First-principles data

According to r2SCAN+rVV10, the (100) surface plane of AcP (Fm3̄m, No. 225) has a valence band maximum below the vacuum level of 3.7 eV.
At the r2SCAN+rVV10 level, the (001) surface plane of tetragonal WSrO₄ shows a valence band maximum below the vacuum level of 7.5 eV.
At the r2SCAN+rVV10 level, the (100) surface of Ba2ZnN2 (Ibam) shows a valence band maximum below the vacuum level of 1.6 eV.
According to r2SCAN+rVV10, the (010) surface plane of SnCs₂O₂ (P2₁/c, No. 14) has a valence band maximum below the vacuum level of 3.3 eV.
According to r2SCAN+rVV10, the (0001) surface plane of Cd₂MgI₆ (P3̄1m, No. 162) has a valence band maximum below the vacuum level of 6.7 eV.